Simulation summary

[r2SCAN meta-GGA] Cu1 Fe2 Ni2 Ru1 in C2, ++− spin pattern: electronic DOS in a window of about ±0.4 eV centered on the Fermi energy = 0.925 states/eV per atom, spin polarization near EF = -3.45 %, largest on-site spin moment = 3.052 μ_B
[r2SCAN meta-GGA] Ca4 Cu5 In2 Zn1 in Amm2: electronic DOS in a window of about ±0.4 eV centered on the Fermi energy = 0.427 states/eV per atom
[HISS] Ir1 Ni2 Pt1 Sc2 in C2/c, [001]–[010] shear strain: +3.38%: electronic DOS in a window of about ±0.4 eV centered on the Fermi energy = 0.546 states/eV per atom, ΔE vs. the undeformed cell = 4.085 meV/atom, shear stress τ = 2.550 GPa
[DFT (PBEsol)] Si4 Ta1 V2 W4 Zr1 in Amm2: electronic DOS in a window of about ±0.4 eV centered on the Fermi energy = 0.781 states/eV per atom, Hill-averaged shear modulus GH = 119.2 GPa, polycrystalline Young's modulus (Hill) = 306.1 GPa, VRH Poisson's ratio = 0.284, polycrystalline P-wave velocity = 5.851 km/s, polycrystalline shear wave velocity = 3.215 km/s
[HSE06 hybrid DFT] Ga1 In1 Se2 in R-3m: electronic DOS in a window of about ±0.4 eV centered on the Fermi energy = 0.152 states/eV per atom
[rev-vdW-DF2] Al1 B1 N1 Sb1 in P3m1: electronic DOS in a window of about ±0.4 eV centered on the Fermi energy = 0.158 states/eV per atom
[GAM] Fe1 I1 S2 in C2/m, ε_biax = +1.5% in the (001) plane: electronic DOS in a window of about ±0.4 eV centered on the Fermi energy = 0.932 states/eV per atom, largest on-site spin moment = 1.382 μ_B
[DFT (PBEsol)] Al2 Bi1 O5 in C2/c, same cell size and shape as In2BiO5: electronic DOS in a window of about ±0.4 eV centered on the Fermi energy = 0.350 states/eV per atom
[DFT (PBEsol)] Au1 Co4 Cu5 Hf6 in Amm2, at 16 GPa: electronic DOS in a window of about ±0.4 eV centered on the Fermi energy = 0.699 states/eV per atom
[DFT (PBEsol)] EuIn2 in Imma, on the lattice of EuCd2: electronic DOS in a window of about ±0.4 eV centered on the Fermi energy = 1.778 states/eV per atom, spin polarization near EF = 72.06 %, Hill-averaged shear modulus GH = 36.46 GPa, polycrystalline Young's modulus (Hill) = 90.44 GPa, largest on-site spin moment = 6.986 μ_B, VRH Poisson's ratio = 0.240
[r2SCAN meta-GGA] Nb10 Sn7 in P-31m: electronic DOS in a window of about ±0.4 eV centered on the Fermi energy = 0.605 states/eV per atom, Hill-averaged shear modulus GH = 56.18 GPa, polycrystalline Young's modulus (Hill) = 150.3 GPa, elastic stiffness coefficient c11 = 248.6 GPa, elastic stiffness coefficient c12 = 106.9 GPa, elastic stiffness coefficient c13 = 113.7 GPa
[DFT-LDA] N3 Ta2 W1 in P3: electronic DOS in a window of about ±0.4 eV centered on the Fermi energy = 0.441 states/eV per atom
[r2SCAN+SOC] Ga1 Hf4 O8 in F-43m, -1.5% (001) biaxial strain, out-of-plane dimension fixed: electronic DOS in a window of about ±0.4 eV centered on the Fermi energy = 0.219 states/eV per atom, ΔE vs. the undeformed cell = 5.423 meV/atom, half-trace of the in-plane stress tensor (compression negative) = -3.953 GPa
[DFT (PBEsol)] Mo2 S7 Se1 Sn2 in P3m1, at 1 GPa (remark: doubtful: the average over energy may be far from the value at the Fermi level itself, and can even change the other way): electronic DOS in a window of about ±0.4 eV centered on the Fermi energy = 0.379 states/eV per atom
[v2-sregTM] Ga2 Ni1 Pt1 Zr8 in P422: electronic DOS in a window of about ±0.4 eV centered on the Fermi energy = 1.221 states/eV per atom
[optB88-vdW] Ca2Cu6P5 in I4/mmm, -2.4% biaxial strain in the (001) plane: electronic DOS in a window of about ±0.4 eV centered on the Fermi energy = 0.213 states/eV per atom
[r2SCAN+SOC] O8 Ta3 in Pmma, ε = +1.5% along [010], all other strain components zero: electronic DOS in a window of about ±0.4 eV centered on the Fermi energy = 0.428 states/eV per atom
[BEEF-vdW] Fe6 Ni7 Pt1 in P4/mmm, at 1.5 GPa (remark: doubtful: the average over energy may be far from the value at the Fermi level itself, and can even change the other way): electronic DOS in a window of about ±0.4 eV centered on the Fermi energy = 0.861 states/eV per atom
[DFT (PBEsol)] Al2 Cu2 Te6 Zn1 in P1: electronic DOS in a window of about ±0.4 eV centered on the Fermi energy = 0.429 states/eV per atom
[DFT (PBEsol)] C1 Cr1 Mn1 Sc2 Si2 in Cm, ordered Cm structure with 33% unlike-atom pairs: electronic DOS in a window of about ±0.4 eV centered on the Fermi energy = 0.565 states/eV per atom, spin polarization near EF = 9.84 %, largest on-site spin moment = 0.660 μ_B, configurational energy relative to the ordered Cm structure containing 100% unlike pairs = 0.441 meV/atom
[r2SCAN meta-GGA] Fe5BGe2 in I4/mcm, +3% biaxial strain in the (100) plane: electronic DOS in a window of about ±0.4 eV centered on the Fermi energy = 0.628 states/eV per atom, spin polarization near EF = -46.15 %, largest on-site spin moment = 2.607 μ_B, ΔE vs. the undeformed cell = 14.02 meV/atom, half-trace of the in-plane stress tensor (compression negative) = 6.540 GPa
[revTPSS] Ni2 Sc2 Se7 in Fd-3m: electronic DOS in a window of about ±0.4 eV centered on the Fermi energy = 0.398 states/eV per atom
[SCAN] O8 V3 W1 in P2/m, [010]–[001] shear strain: +1.2%: electronic DOS in a window of about ±0.4 eV centered on the Fermi energy = 0.354 states/eV per atom, spin polarization near EF = 88.62 %, largest on-site spin moment = 1.404 μ_B
[DFT-LDA] Bi5 Ge1 S5 in C2/m: electronic DOS in a window of about ±0.4 eV centered on the Fermi energy = 0.358 states/eV per atom